Computed values

At the PBEsol level, CrNbS2O10 [P4] (remark: doubtful) shows a DOS near E$_{F}$ (about ±0.4 eV) of 0.271 states/eV per atom and a spin polarization near E$_{F}$ of 47.51 %.